First-principles data

4H-silicon carbide, Ni interstitial (Ni_i), μ_tot(q = +1) = 1 μB, μ_tot(q = 0) = 0 μB; HISS (remark: the carrier changes its orbital on the way; such barriers missed their lab check, and real ones can be far lower); hole capture barrier from Marcus theory (initial charge state 0): 0.21 eV
hexagonal gallium nitride, F interstitial (F_i), μ_tot(q = 0) = 1 μB, μ_tot(q = -1) = 0 μB; HISS (remark: one charge is never the lowest (negative U); from an extrapolated curve; such barriers missed their lab check, and real ones can be far lower); nonradiative electron capture barrier in the Marcus approximation, charge state 0 before capture: 0.15 eV; classical hole-capture energy barrier from the crossing of the configuration-coordinate curves, initial charge -1: 0.07 eV; hole capture barrier from Marcus theory (initial charge state -1): 0.06 eV
alpha-alumina, Ca on the Al site (Ca_Al), μ_tot(q = 0) = 1 μB, μ_tot(q = -1) = 0 μB; DD-r2SCAN (remark: such barriers missed their lab check, and real ones can be far lower); hole capture barrier from Marcus theory (initial charge state -1): 0.01 eV
alpha-quartz silica in P3221, No. 154, As on the Si site (As_Si), μ_tot(q = +1) = 0 μB, μ_tot(q = 0) = 1 μB; HSE (remark: one charge is never the lowest (negative U); other motions may carry the capture; such barriers missed their lab check, and real ones can be far lower); nonradiative electron capture barrier in the Marcus approximation, charge state +1 before capture: 0.05 eV
baddeleyite-type hafnium oxide, Ag interstitial (Ag_i), μ_tot(q = +2) = 1 μB, μ_tot(q = +1) = 0 μB; DD-r2SCAN (remark: other motions may carry the capture; one vibration describes it poorly; such barriers missed their lab check, and real ones can be far lower); nonradiative electron capture barrier in the Marcus approximation, charge state +2 before capture: 1.65 eV
diamond cubic silicon in Fd-3m, No. 227, Au–F complex (Au_Si–F_i), μ_tot(q = 0) = 2 μB, μ_tot(q = -1) = 1 μB; HISS (remark: it has rearranged away from the named sites; the spin is unsure; one vibration describes it poorly; such barriers missed their lab check, and real ones can be far lower); nonradiative electron capture barrier in the Marcus approximation, charge state 0 before capture: 0.01 eV; hole capture barrier from Marcus theory (initial charge state -1): 0.77 eV
monoclinic InGaZnO4 (IGZO) in P2/m, No. 10, F–H complex (F_i–H_i), cation-ordered cell, M = 1 μB at charge +1, M = 0 μB at charge 0; HSE (remark: the same atoms are lower as another defect; from an extrapolated curve; such barriers missed their lab check, and real ones can be far lower); nonradiative electron capture barrier in the Marcus approximation, charge state +1 before capture: 0.25 eV; classical hole-capture energy barrier from the crossing of the configuration-coordinate curves, initial charge 0: 0.08 eV; hole capture barrier from Marcus theory (initial charge state 0): 0.10 eV
β-silicon nitride in P63/m, No. 176, Ir interstitial (Ir_i), μ_tot(q = +1) = 2 μB, μ_tot(q = 0) = 1 μB; HISS (remark: such barriers missed their lab check, and real ones can be far lower); hole capture barrier from Marcus theory (initial charge state 0): 1.08 eV
wurtzite aluminum nitride in P63mc, No. 186, Be–vacancy complex (Be_Al–V_Al), μ_tot(q = -1) = 1 μB, μ_tot(q = -2) = 0 μB; r²SCAN (remark: the spin is unsure; may be a broken-symmetry spin state; the pair isn't bound at some charges; such barriers missed their lab check, and real ones can be far lower); hole capture barrier from Marcus theory (initial charge state -2): 0.85 eV
beta-gallium oxide, Te on the O site (Te_O), O site surrounded by 3 Ga atoms averaging 1.91 Å away, m_tot(q = +4) = 0 μB, m_tot(q = +3) = 1 μB; HSE (remark: the same atoms are lower as another defect; a lower electronic state was found; one charge is never the lowest (negative U); one vibration describes it poorly; the host also self-traps holes; from an extrapolated curve; such barriers missed their lab check, and real ones can be far lower); hole capture barrier from Marcus theory (initial charge state +3): 0.00 eV
zinc-blende gallium arsenide, As vacancy (V_As), μ_tot(q = +1) = 0 μB, μ_tot(q = 0) = 1 μB; r²SCAN (remark: one charge is never the lowest (negative U); the carrier changes its orbital on the way; such barriers missed their lab check, and real ones can be far lower); nonradiative electron capture barrier in the Marcus approximation, charge state +1 before capture: 0.00 eV; classical hole-capture energy barrier from the crossing of the configuration-coordinate curves, initial charge 0: 0.19 eV; hole capture barrier from Marcus theory (initial charge state 0): 0.04 eV
sinoite (disilicon dinitride oxide), O vacancy (V_O), μ_tot(q = +2) = 0 μB, μ_tot(q = +1) = 1 μB; HISS (remark: one charge is never the lowest (negative U); such barriers missed their lab check, and real ones can be far lower); nonradiative electron capture barrier in the Marcus approximation, charge state +2 before capture: 0.91 eV; classical hole-capture energy barrier from the crossing of the configuration-coordinate curves, initial charge +1: 0.00 eV; hole capture barrier from Marcus theory (initial charge state +1): 0.00 eV
cubic indium oxide, vacancy–H complex (V_O–H_i), M_tot = 1 μ_B at q = +2, M_tot = 0 μ_B at q = +1, metastable state at q = +1; r²SCAN (remark: one charge is never the lowest (negative U); the pair isn't bound at some charges; the host also self-traps holes; from an extrapolated curve; such barriers missed their lab check, and real ones can be far lower); hole capture barrier from Marcus theory (initial charge state +1): 1.23 eV
zinc-blende InP in F-43m, vacancy of In, net spin 1 μB at charge 0 and 2 μB at charge -1, in a metastable form at charge 0; r²SCAN (remark: the same atoms are lower as another defect; may be a broken-symmetry spin state; the spin is unsure; from an extrapolated curve; such barriers missed their lab check, and real ones can be far lower); nonradiative electron capture barrier in the Marcus approximation, charge state 0 before capture: 0.99 eV; classical hole-capture energy barrier from the crossing of the configuration-coordinate curves, initial charge -1: 0.00 eV; hole capture barrier from Marcus theory (initial charge state -1): 0.00 eV
monoclinic zirconia in P21/c, No. 14, Re on the Zr site (Re_Zr), μ_tot(q = +1) = 2 μB, μ_tot(q = 0) = 3 μB; r²SCAN (remark: a lower electronic state was found; such barriers missed their lab check, and real ones can be far lower); nonradiative electron capture barrier in the Marcus approximation, charge state +1 before capture: 0.02 eV